DFT results

Calculations on an O atom (neighbours Zn at 1.92 Å (which has 4 O), In at 2.08 Å (5 O), In at 2.08 Å (5 O); 3.91 Å from the defect) at an O vacancy (charge 0; the missing O was bonded to 2 In and 2 Zn; nearest metals In at 1.4 Å, Zn at 1.8 Å, In at 2.4 Å, Zn at 2.8 Å and In at 3.8 Å) in non-crystalline InGaZnO4 with HSE06 ΔSCF on r2SCAN geometries (remark: not checked against measurements; a learned potential made the glass) yield an O 1s core-level shift (CLS) from the mean O binding energy in the pristine film of -0.68 eV.
With HSE06 ΔSCF on r2SCAN+rVV10 geometries, we obtain for an O atom (in CO2; bonded to C) of reacted CO2 (turned into C2H3O2 (with CH3 from the slab, on Si)) on α-cristobalite SiO2(101) slab terminated by 2.4 Me3SiO and 2.4 OH groups per nm² of surface (coverage 0.61 per nm²) (remark: not checked against measurements; one of several forms of this termination; other products may be lower) a chemical shift ΔEb of the oxygen 1s binding energy relative to oxygen bonded to carbon in CO2 vapour of -4.34 eV.